First-principles data

Calculations on monoclinic NaLu2F7 (C2) with DFT-r2SCAN yield a net moment of 0.00 μB per atom. With DFT-r2SCAN, we obtain for orthorhombic Si2CN (Pnnm) a net moment of 0.00 μB per atom.